Calculated properties

When neutral Ag_Sc in La2ScAg in P4mm (32-atom supercell, elemental reference states) is calculated with PBEsol, the defect formation energy is 0.25 eV.